B on Si's site next to a vacancy of Si in zinc-blende SiGe [F-43m] (an ordered alloy, charge 0, spin 1/2, about Cs symmetry, nucleus: Ge with 4 Si at 2.40 to 2.41 Å, 4.0 Å from the atom with the most spin, mean of 2 alike) was studied in r2SCAN on HSE06 geometries (remark: the isotropic part lacks core polarization), where its isotropic ⁷³Ge hyperfine coupling a equals -10.3 MHz and its axial ⁷³Ge hyperfine coupling b (A∥ = a + 2b) equals -2.15 MHz.